PBEsol run on P21/c Hf0.5Zr0.5O2 co-doped with 12.5% Al and 6.25% Ti on the cation sublattice, charge-compensated by vacancies on 3.12% of O sites, stress-free, one quasi-random Hf13Zr13Al4Ti2O62 cell finished: mean static relative permittivity at constant strain = 19.2, lowest principal clamped static permittivity ε^S = 16.7, intermediate principal clamped static permittivity ε^S = 19.7, largest principal static ε_r at constant strain = 21.3
r2SCAN+rVV10 run on pristine Ru(0001), (cyclopentadienyl)trimethoxohafnium adsorbed on a full inhibitor layer of acetic acid (bound by AcOH → C2H3O2* + ½ H2; 7.6 per nm²), less one molecule per cell,, 1.57 nm² cell finished: shortest hydrogen–ruthenium distance, from the molecule to the surface = 2.82 angstrom, precursor Hf height above the top non-hydrogen atom of the undisturbed layer = 2.4 angstrom, net Bader charge of the adsorbed molecule = 0.00 e